DFT results

Within HISS, a thin (110)-oriented layer of YSc2Cu (slab thickness of about 8 Å, indexed in the ordered cell, Sc atoms nearest the surface replaced with Hf) is found to have a net moment of 0.0 μB/atom.

a EuIrSn2(001) slab (space group Cmcm) (thickness t = 11.2 Å) was studied in r²SCAN, where its net moment equals 1.7 μB/atom.

Within HSE, CoAg2Al2 (space group R3m) is found to have a net moment of 0.4 μB/atom.

Tb3Y2Ru2O12 (space group C2/m) was studied in GGA-PBEsol, where its net moment equals 1.0 μB/atom.

a TlCoBiCl6(11-20) slab (space group P312) (thickness t = 10.0 Å) was studied in r²SCAN+rVV10, where its net moment equals 0.3 μB/atom.

The (100) surface of FePt2Ni (space group I-4m2) (3.7 Å film) was studied in GGA-PBEsol, where its net moment equals 1.2 μB/atom.

Within HSE, a Ba2RhNi(11-20) slab (space group R3m) (thickness t = 4.2 Å) is found to have a net moment of 0.2 μB/atom.

a Ca3FeN3(001) slab (space group Cmcm) (thickness t = 5.0 Å) was studied in GGA-PBEsol, where its net moment equals 0.4 μB/atom.

Within r²SCAN, Mn2Ga3 (space group P4/m) is found to have a net moment of 1.2 μB/atom.

Within GGA-PBEsol, NdIrInAl3Ga (space group Fmmm) (remark: not the ground state) is found to have a net moment of 0.5 μB/atom.

RuCo4Ni3 (space group Pmm2) was studied in HSE, where its net moment equals 1.4 μB/atom.

Within PBEsol+SOC, the (001) surface plane of cerium fluorosulfide (CeSF) (space group P4/nmm) (thickness t = 13.8 Å) is found to have a net moment of 0.3 μB/atom.